Computed values

- gas-phase reaction BH2(NEt2) → BH(NEt2) + H: CCSD(T)//PBE0-D3(BJ) (remark: not checked against measurements) ΔH_diss(298 K) of the bond 443.6 kJ mol⁻¹
- gas-phase reaction YCl2(OMe) → YCl2 + OMe: ωB97M(2)//PBE0-D3(BJ) (remark: not checked against measurements) ΔH_diss(298 K) of the bond 485.9 kJ mol⁻¹
- gas-phase reaction SiH3(StBu) → SiH3 + StBu: ωB97M(2)//PBE0-D3(BJ) (remark: not checked against measurements) ΔH_diss(298 K) of the bond 355.8 kJ mol⁻¹
- the gas-phase reaction NH2F → NHF + H: CCSD(T)//PBE0-D3(BJ) (remark: not checked against measurements) ΔH_diss(298 K) of the bond 377.2 kJ mol⁻¹
- the gas-phase reaction WF(OH)5 → WF(OH)4 + OH: CCSD(T)//PBE0-D3(BJ) (remark: not checked against measurements) ΔH_diss(298 K) of the bond 337.3 kJ mol⁻¹
- the gas-phase reaction Fe(hfac)2 → Fe(hfac) + hfac, hfac: hexafluoroacetylacetonato: PBE0-D3(BJ) (remark: not checked against measurements; a ground state's spin is unsure) ΔH_diss(298 K) of the bond 496.4 kJ mol⁻¹, ΔS of reaction at T = 298 K and p = 1 bar 225 J/(mol K)
- gas-phase reaction ZrCp(NMe2)3 → ZrCp(NMe2)2 + NMe2: r²SCAN-D4//PBE0-D3(BJ) (remark: not checked against measurements) ΔH_diss(298 K) of the bond 325.3 kJ mol⁻¹
- gas-phase reaction Cr(PF3)5 → Cr(PF3)4 + PF3: ωB97M(2)//PBE0-D3(BJ) (remark: this method missed its lab check) ΔH_diss(298 K) of the bond 188.5 kJ mol⁻¹
- the gas-phase reaction Ti(OMe)4(OMe2) → Ti(OMe)4 + Me2O: CCSD(T)//PBE0-D3(BJ) (remark: not checked against measurements) ΔH_diss(298 K) of the bond 46.1 kJ mol⁻¹
- gas-phase reaction PdCp(allyl) → Pd(allyl) + Cp: r²SCAN-D4//PBE0-D3(BJ) (remark: not checked against measurements) ΔH_diss(298 K) of the bond 320.0 kJ mol⁻¹
- gas-phase reaction Ga(vinyl)Cl2 → GaCl2 + vinyl: PBE0-D3(BJ) (remark: not checked against measurements) ΔH_diss(298 K) of the bond 335.1 kJ mol⁻¹, ΔS of reaction at T = 298 K and p = 1 bar 174 J/(mol K)
- the gas-phase reaction BH2(NCO) → BH2 + NCO: r²SCAN-D4//PBE0-D3(BJ) (remark: not checked against measurements) ΔH_diss(298 K) of the bond 559.2 kJ mol⁻¹
- gas-phase reaction Hf(OMe)3(SH) → Hf(OMe)3 + SH: PBE0-D3(BJ) (remark: not checked against measurements) ΔH_diss(298 K) of the bond 392.3 kJ mol⁻¹, ΔS of reaction at T = 298 K and p = 1 bar 175 J/(mol K)
- gas-phase reaction BMe2(NSi2H6) → BMe2 + NSi2H6, NSi2H6: disilylamido: PBE0-D3(BJ) (remark: not checked against measurements) ΔH_diss(298 K) of the bond 546.1 kJ mol⁻¹, ΔS of reaction at T = 298 K and p = 1 bar 210 J/(mol K)
- gas-phase reaction AsH2(SiH3) → AsH2 + SiH3: ωB97M(2)//PBE0-D3(BJ) ΔH_diss(298 K) of the bond 276.6 kJ mol⁻¹
- the gas-phase reaction W(CO)5(PH3) → W(CO)5 + PH3: ωB97M(2)//PBE0-D3(BJ) (remark: this method missed its lab check) ΔH_diss(298 K) of the bond 173.1 kJ mol⁻¹
- gas-phase reaction Ni(CO)3(thf) → Ni(CO)3 + THF, thf: tetrahydrofuran: CCSD(T)//PBE0-D3(BJ) ΔH_diss(298 K) of the bond 54.8 kJ mol⁻¹
- gas-phase reaction Fe(vtms)(CO)4 → Fe(CO)4 + SiMe3(vinyl), vtms: vinyltrimethylsilane: CCSD(T)//PBE0-D3(BJ) (remark: a ground state's spin is unsure; a large T1 diagnostic) ΔH_diss(298 K) of the bond 167.4 kJ mol⁻¹
- gas-phase reaction GeH3(OEt) → GeH2(OEt) + H: r²SCAN-D4//PBE0-D3(BJ) ΔH_diss(298 K) of the bond 332.9 kJ mol⁻¹
- the gas-phase reaction Hf(OMe)3(OtBu) → Hf(OMe)3 + OtBu: r²SCAN-D4//PBE0-D3(BJ) (remark: not checked against measurements) ΔH_diss(298 K) of the bond 470.7 kJ mol⁻¹
- gas-phase reaction Sr(NH2)2 → Sr(NH2) + NH2: ωB97M(2)//PBE0-D3(BJ) (remark: not checked against measurements) ΔH_diss(298 K) of the bond 297.9 kJ mol⁻¹
- gas-phase reaction Pt(thd)2 → Pt(thd) + thd, thd: 2,2,6,6-tetramethyl-3,5-heptanedionato: r²SCAN-D4//PBE0-D3(BJ) (remark: not checked against measurements) ΔH_diss(298 K) of the bond 491.1 kJ mol⁻¹
- gas-phase reaction InH2(OiPr) → InH(OiPr) + H: ωB97M-V//PBE0-D3(BJ) (remark: not checked against measurements) ΔH_diss(298 K) of the bond 293.6 kJ mol⁻¹, ΔG_rxn at 298 K and 1 bar 261 kJ mol⁻¹, ΔG_rxn at 500 K and 1 bar 238 kJ mol⁻¹, ΔG_rxn at 700 K and 1 bar 215 kJ mol⁻¹
- gas-phase reaction SbMe2(vinyl) → SbMe2 + vinyl: ωB97M-V//PBE0-D3(BJ) (remark: not checked against measurements) ΔH_diss(298 K) of the bond 280.9 kJ mol⁻¹, ΔG_rxn at 298 K and 1 bar 229 kJ mol⁻¹, ΔG_rxn at 500 K and 1 bar 194 kJ mol⁻¹, ΔG_rxn at 700 K and 1 bar 158 kJ mol⁻¹
- gas-phase reaction Ge(NH2)(NMe2)3 → Ge(NH2)(NMe2)2 + NMe2: ωB97M-V//PBE0-D3(BJ) (remark: not checked against measurements) ΔH_diss(298 K) of the bond 305.8 kJ mol⁻¹, ΔG_rxn at 298 K and 1 bar 244 kJ mol⁻¹, ΔG_rxn at 500 K and 1 bar 201 kJ mol⁻¹, ΔG_rxn at 700 K and 1 bar 159 kJ mol⁻¹
- gas-phase reaction Ta(OtBu)5 → Ta(OtBu)4 + OtBu: PBE0-D3(BJ) (remark: not checked against measurements) ΔH_diss(298 K) of the bond 400.5 kJ mol⁻¹, ΔS of reaction at T = 298 K and p = 1 bar 240 J/(mol K)
- the gas-phase reaction Si(NMe2)2 → Si(NMe2) + NMe2: CCSD(T)//PBE0-D3(BJ) (remark: not checked against measurements) ΔH_diss(298 K) of the bond 348.5 kJ mol⁻¹
- gas-phase reaction WOCl4(NCMe) → WOCl4 + MeCN, NCMe: acetonitrile: PBE0-D3(BJ) (remark: this method missed its lab check) ΔH_diss(298 K) of the bond 60.1 kJ mol⁻¹, ΔS of reaction at T = 298 K and p = 1 bar 128 J/(mol K)
- gas-phase reaction Zr(NiPr2)(OMe)3 → Zr(OMe)3 + NiPr2: r²SCAN-D4//PBE0-D3(BJ) (remark: not checked against measurements) ΔH_diss(298 K) of the bond 328.6 kJ mol⁻¹
- gas-phase reaction ZnEt2(py) → ZnEt2 + pyridine, py: pyridine: CCSD(T)//PBE0-D3(BJ) (remark: not checked against measurements) ΔH_diss(298 K) of the bond 46.5 kJ mol⁻¹
- gas-phase reaction MoF5(NHMe) → MoF5 + NHMe: PBE0-D3(BJ) (remark: not checked against measurements) ΔH_diss(298 K) of the bond 207.2 kJ mol⁻¹, ΔS of reaction at T = 298 K and p = 1 bar 196 J/(mol K)
- gas-phase reaction Rh(acnac)3 → Rh(acnac)2 + acnac, acnac: 4-methylamino-3-penten-2-onato: PBE0-D3(BJ) (remark: not checked against measurements) ΔH_diss(298 K) of the bond 272.5 kJ mol⁻¹, ΔS of reaction at T = 298 K and p = 1 bar 243 J/(mol K)